Simulation summary

Within PBEsol, the band of the Si-N stretch of NH2 bonded to Si (mixed with the motion of the slab's own bonds; rock of NH2 bonded to Si; 7 modes per cell) at the reacting site after the step N-MoF5* + N2H4 → N-MoF4(NHNH2)* + HF (earlier: MoF6 binds at N-H and loses F as HF; one surface proton had also moved) on β-Si3N4(0001) functionalized with NH2 at 6.0/nm² and NH at 6.0/nm² (1.5 nm² surface cell) (remark: such values missed their lab check in r2SCAN+rVV10; the product may have lower forms) is found to have an ω_harm (intensity-weighted mean) of 856 cm-1.

Within optB86b-vdW on r2SCAN geometries, gallium at an interstitial site in MoP in No. 187 (remark: not checked against measurements) is found to have an E_sol(Ga) vs. bulk Ga of 5.49 eV.

Within r2SCAN+rVV10, the reaction Si-N + HBr → Si-Br + H-N of one molecule with one Si-N bond in a-Hf2Si2O5N2 (final state for a typical Si–N bond (1.72 Å), Si coordinated by 2 O and 2 N, leaving N coordinated by 3 Si, angles to the bond 109° and 128°) (remark: a learned potential made the glass; other bonds change too; the molecule splits at another bond first; the attacked bond doesn't fully break) is found to have a net Bader charge of the silicon atom under attack of 3.09 e, a Bader effective charge of the departing N atom of -2.09 e, a Bader effective charge of the Br atom originating from the molecule of -0.66 e and a QTAIM charge of the transferred H atom of 0.51 e.

Within HSE06, a C dangling bond (backed by three Si) with added SH near the interface of Al2O3 on 4H-SiC(0001) (1.1 Å inside 4H-SiC from interface 2, Al2O3/4H-SiC on the (000-1) C face) (remark: one site in one model; the passivant doesn't stay bonded at the defect; the defect moves or rebonds away from this site; its depth differs with its charge) is found to have a net spin magnetic moment in charge state -1 of 1 Bohr magnetons and a largest Hirshfeld atomic magnetic moment, on C, in charge state -1 of 0.45 Bohr magnetons.